Calculated properties

SrAg2Al (space group R3m); vdW-DF-cx; formation energy -0.2 eV per atom
CaScPt2Ga2 (space group P-3m1); GGA-PBEsol; formation energy -1.0 eV per atom